Simulation summary

compound, symmetry, functional, remark, total energy with respect to the P42/mnm structure [meV atom⁻¹]
cubic CSe2, Pa-3, r2SCAN+rVV10, -, -17.41
zinc blende BeO, -, PET-MAD-S 1.6 (machine-learned potential), -, -0.05
cubic CO2, Fm-3m, GGA-PBEsol, doubtful: it includes the strain energy of another functional's geometry, 3480
cubic TaS2, Pa-3, optB86b-vdW, doubtful: it includes the strain energy of another functional's geometry, 245.9